First-principles data

compound	space group	method	volume-normalized absorption cross section of a small nanosphere in water (400–700 nm) [μm²/μm³]	volume-normalized absorption cross section of a small nanosphere in water (700–1350 nm) [μm²/μm³]
Al1 Ir1 Mn1 Ni1	F$\bar{4}$3m, No. 216	r2SCAN	18	6.4
TiZn2	Fd-3m	r2SCAN	19	5.0
C1 Ca1 Ga2 Ru2	P4/mmm, No. 123	r2SCAN	17	5.4
Rh1 Ta1 Zr2	P4/mmm, No. 123	r2SCAN	16	3.9
H4 I3 P2	C2/c, No. 15	r²SCAN+rVV10	20	0.53
La2Au7Al12	P-3	r2SCAN	14	4.7
Cu2 In5 Sr1	Immm, No. 71	r2SCAN	12	2.9
Au4 Sc2 Sn1 Zn1	R$\bar{3}$m, No. 166	r2SCAN	20	4.1